First-principles data

Task: estimate the r²SCAN result for Cl at the coincidence interface of Cu(111) with O-terminated α-Al2O3(0001) (most stable site, one solute atom per 0.72 nm², matched at 13:4 surface cells, rotated by 13.9°, Al2O3 strained by -4.2% and -4.2%) (remark: an idealized interface, with no sites tried inside the Al2O3; the host has moments that may be an artifact).
Answer: shortest Cl-Cu distance from the solute 2.18 Å, Bader charge of the Cl solute -0.60 e and Voronoi volume of the Cl solute 13.2 Å³